| Crystal | System | Functional | Remark | Result |
|---|---|---|---|---|
| 4H-SiC(0001), with one H on each top Si atom | etch step (*C)3SiF + HF(g) + H2O(g) → (*C)2SiF2 + *CH + H2O(g) (HF breaking the Si-C back bond, with H2O as the proton's relay), 0.98 nm² cell | r2SCAN+rVV10 | this method missed its lab check on barriers; on the hexagonally stacked one of this polytype's two terraces; the saddle covers only part of the step | ΔE‡ relative to the adsorbed reactants 2.99 eV; TS energy relative to isolated reactants 2.21 eV; reverse activation energy relative to the adsorbed products 1.64 eV; overall energy barrier (largest increase from any state to a subsequent one, including desorption) 2.99 eV |
| substitutional chlorine impurity (Cl_O) in an amorphous oxide of In and Zn in the atomic ratio 1:1 | at an O site originally bonded to In at 2.10 Å, In at 2.14 Å, In at 2.17 Å, In at 2.18 Å | DD-PBE0 | a learned potential made the glass; not checked against measurements; one site in one model; includes a lasting rearrangement of the glass | (+/−) defect level below the bottom of the conduction band -1.00 eV |